Computed values

AuBeSb (Cmc2₁), neutral antisite Au on the Sb sublattice, 24-atom cell / GGA-PBEsol / average outward displacement of the defect's nearest neighbors: -0.094 angstrom / largest atomic shift in the host crystal: 0.354 angstrom
cupric oxide (P4₂/mmc), neutral Cu monovacancy, 32-atom cell / GGA-PBEsol / average outward displacement of the defect's nearest neighbors: 0.184 angstrom / largest atomic shift in the host crystal: 0.189 angstrom
TiIrSi₂ (Pmc2₁), neutral Si monovacancy (next to 4 Ir, 2 Si and 3 Ti), 32-atom cell / r²SCAN / average outward displacement of the defect's nearest neighbors: -0.066 angstrom / largest atomic shift in the host crystal: 0.406 angstrom
HfSi₅N₈ (I4̄), neutral Si monovacancy (site 1 of 2), 28-atom cell / GGA-PBEsol / average outward displacement of the defect's nearest neighbors: -0.116 angstrom / largest atomic shift in the host crystal: 0.875 angstrom
Ge13Si3 (Cm), neutral Si vacancy (site 3 of 3), 32-atom cell / GGA-PBE / average outward displacement of the defect's nearest neighbors: -0.242 angstrom / largest atomic shift in the host crystal: 0.495 angstrom
Hg2SSe (P-4m2), neutral S vacancy, 32-atom cell / r²SCAN / average outward displacement of the defect's nearest neighbors: -0.055 angstrom / largest atomic shift in the host crystal: 0.820 angstrom
scheelite-type calcium selenate, neutral O monovacancy, 24-atom cell / GGA-PBEsol / average outward displacement of the defect's nearest neighbors: -0.111 angstrom / largest atomic shift in the host crystal: 0.212 angstrom
IrWO₅ (Amm2), neutral antisite Ir on the W sublattice, 28-atom cell / GGA-PBE / average outward displacement of the defect's nearest neighbors: 0.034 angstrom / largest atomic shift in the host crystal: 0.504 angstrom
ScIn4AlN6 (Cm), neutral Al-on-In antisite (site 3 of 4), 36-atom cell / GGA-PBE / average outward displacement of the defect's nearest neighbors: -0.219 angstrom / largest atomic shift in the host crystal: 0.236 angstrom
Hg₂ZnTe₃ (P1), neutral Zn monovacancy (site 2 of 2), 24-atom cell / r²SCAN / average outward displacement of the defect's nearest neighbors: -0.131 angstrom / largest atomic shift in the host crystal: 0.226 angstrom
Ga₂Al₅As₅Sb₂ (R3m), neutral antisite Sb on the As sublattice (site 5 of 5), 42-atom cell / GGA-PBEsol / average outward displacement of the defect's nearest neighbors: 0.140 angstrom / largest atomic shift in the host crystal: 0.164 angstrom
Ga₃PAs₂ (P3m1), neutral P monovacancy (site 2 of 2), 36-atom cell / LDA / average outward displacement of the defect's nearest neighbors: -0.227 angstrom / largest atomic shift in the host crystal: 0.392 angstrom
WMoSSe₃ (P3m1), neutral Se monovacancy (site 1 of 3), 24-atom cell / rev-vdW-DF2 / average outward displacement of the defect's nearest neighbors: -0.050 angstrom / largest atomic shift in the host crystal: 0.062 angstrom
Sn2GeSeTe2 (P3m1), neutral Ge-on-Se antisite, 24-atom cell / GGA-PBEsol / average outward displacement of the defect's nearest neighbors: -0.116 angstrom / largest atomic shift in the host crystal: 0.161 angstrom
ferroelectric lithium niobate, neutral antisite Li on the Nb sublattice, 40-atom cell / LDA / average outward displacement of the defect's nearest neighbors: 0.116 angstrom / largest atomic shift in the host crystal: 0.189 angstrom
Ta₂Nb₄AsP₅ (Cm), neutral Nb monovacancy (site 2 of 4), 36-atom cell / r²SCAN / average outward displacement of the defect's nearest neighbors: -0.010 angstrom / largest atomic shift in the host crystal: 0.072 angstrom
SnGe₂Te₃ (Cm), neutral Ge monovacancy (site 2 of 2), 24-atom cell / GGA-PBE / average outward displacement of the defect's nearest neighbors: 0.076 angstrom / largest atomic shift in the host crystal: 0.287 angstrom
LiMnAs (P4/nmm), neutral antisite Li on the Mn sublattice, 24-atom cell / GGA-PBEsol / average outward displacement of the defect's nearest neighbors: 0.056 angstrom / largest atomic shift in the host crystal: 0.061 angstrom
Cu8Sb3As (P4mm), neutral Sb vacancy (site 2 of 3), 24-atom cell / GGA-PBEsol / average outward displacement of the defect's nearest neighbors: 0.004 angstrom / largest atomic shift in the host crystal: 0.067 angstrom
simple cubic germanium, neutral monovacancy, 32-atom cell / GGA-PBEsol / average outward displacement of the defect's nearest neighbors: 0.055 angstrom / largest atomic shift in the host crystal: 0.055 angstrom
In2GaSb3 (P3m1), neutral In vacancy (site 2 of 2), 24-atom cell / r²SCAN / average outward displacement of the defect's nearest neighbors: -0.316 angstrom / largest atomic shift in the host crystal: 0.341 angstrom
WMoS₃Se (Cm), neutral Mo monovacancy, 36-atom cell / PBE+D3(BJ) / average outward displacement of the defect's nearest neighbors: -0.015 angstrom / largest atomic shift in the host crystal: 0.119 angstrom
fluorite-type CoSi2 (Fm-3m), neutral Co vacancy, 24-atom cell / GGA-PBEsol / average outward displacement of the defect's nearest neighbors: -0.023 angstrom / largest atomic shift in the host crystal: 0.023 angstrom
D022-TiGa₃ (I4/mmm), neutral antisite Ti on the Ga sublattice (site 2 of 2), 36-atom cell / GGA-PBEsol / average outward displacement of the defect's nearest neighbors: -0.005 angstrom / largest atomic shift in the host crystal: 0.094 angstrom